Simulation summary

Calculations on Mo(s) formation from Mo(CH2CHCH2)4(g) and 6 N2H4(g) with 12 HCN(g) and 16 H2(g) as by-products with ωB97M(2) with measured sublimation enthalpies (remark: the same calculation in ωB97M-V missed its lab check) yield a reaction enthalpy at 298 K of 7.93 eV.
Calculations on the reaction Rh(C2H4)2Cp(g) + 15/2 HCHO(g) → Rh(s) + 2 C2H4(g) + 15/2 CO(g) + 5 CH4(g) with ωB97M-V with measured sublimation enthalpies (remark: this method missed its lab check) yield a reaction enthalpy at 298 K of -5.57 eV.